Calculations on CuGaSiO4 (Cc, no. 9) (+1% biaxial strain in the (001) plane, other dimensions held) with PBE yield a hole mass (harmonic mean over directions) of 3.112 m_e, an energy relative to the unstrained cell of 1.440 meV/atom and a mean in-plane stress, positive in tension of 1.921 GPa.